Computed values

* Mg2Zr3O8 (P6_3mc), neutral point defect O_i, cell size N_atoms = 26: r2SCAN meta-GGA maximum host-atom displacement 0.427 Å
* GaIn3PAs3 (Amm2), neutral As interstitial, 32-atom cell: GGA-PBE maximum host-atom displacement 1.419 Å
* NbC (I4/mmm), neutral point defect B_i, +1.6% biaxial strain in the (001) plane, 32-atom supercell: GGA-PBEsol maximum host-atom displacement 0.307 Å
* dhcp Pd (P63/mmc), neutral C interstitial, 36-atom cell: r2SCAN meta-GGA maximum host-atom displacement 0.057 Å
* W3MoS8 (P-6m2), neutral point defect Mo_i, cell size N_atoms = 48: PBE+D3(BJ) maximum host-atom displacement 0.967 Å
* MnSO4 (Cmcm), neutral point defect S_i, cell size N_atoms = 36: GGA-PBE maximum host-atom displacement 1.952 Å
* Hf3ZrO8 (I-42m), neutral point defect H_i, cell size N_atoms = 24: GGA-PBE maximum host-atom displacement 0.505 Å
* δ-WN (P-6m2), neutral point defect C_i, cell size N_atoms = 36: r2SCAN meta-GGA maximum host-atom displacement 0.675 Å
* ScAl2N3 (Immm), neutral point defect H_i, cell size N_atoms = 30: r2SCAN meta-GGA maximum host-atom displacement 0.301 Å
* 9R-ZnS, neutral point defect O_i, cell size N_atoms = 24: GGA-PBE maximum host-atom displacement 0.445 Å
* 2H-SnS2, neutral point defect Li_i, cell size N_atoms = 27: r2SCAN+D3(BJ) maximum host-atom displacement 0.225 Å
* SnSi5C6 (P31m), neutral point defect H_i, cell size N_atoms = 36: GGA-PBE maximum host-atom displacement 0.505 Å
* ZrVF6 (I4/mmm), neutral F interstitial, 32-atom cell: r2SCAN meta-GGA maximum host-atom displacement 0.476 Å
* CdAs2O6 (P-31m), neutral point defect As_i, cell size N_atoms = 27: GGA-PBEsol maximum host-atom displacement 1.638 Å
* YAlO3 (Pnma), neutral point defect V_O (4-fold site), cell size N_atoms = 40: r2SCAN meta-GGA maximum host-atom displacement 0.040 Å
* GeSi3O8 (P2/m), neutral O interstitial, 48-atom cell: GGA-PBE maximum host-atom displacement 0.379 Å
* GaB5N5P (P3m1), neutral point defect V_B (site 1 of 5), cell size N_atoms = 48: GGA-PBE maximum host-atom displacement 0.149 Å
* TaMoSe3Te (P3m1), neutral point defect Mo_i, cell size N_atoms = 24: rev-vdW-DF2 maximum host-atom displacement 3.171 Å
* ZrTi3O8 (P1), neutral point defect Li_i, cell size N_atoms = 24: GGA-PBE maximum host-atom displacement 0.238 Å
* GeSi2N4 (P2_1/m), neutral point defect N_i, cell size N_atoms = 28: GGA-PBEsol maximum host-atom displacement 0.188 Å
* W3MoN4 (P3m1), neutral point defect B_i, cell size N_atoms = 32: GGA-PBE maximum host-atom displacement 1.067 Å
* SnGe2 (P3m1), neutral point defect H_i, cell size N_atoms = 24: r2SCAN meta-GGA maximum host-atom displacement 0.516 Å
* GaAl3N4 (P3m1), neutral N interstitial, under +3% of biaxial strain in the (0001) plane, 32-atom cell: GGA-PBEsol maximum host-atom displacement 0.765 Å
* CdO (Fm-3m), neutral point defect Cu_i, cell size N_atoms = 32: r2SCAN meta-GGA maximum host-atom displacement 0.372 Å